First-principles data

Task: estimate the GGA-PBE result for TaNb2Ge6 (space group C222) (remark: doubtful: it includes the strain energy of another functional's geometry).
Answer: energy of mixing from TaGe2 and NbGe2 in the P3212 structure -0.949 meV/atom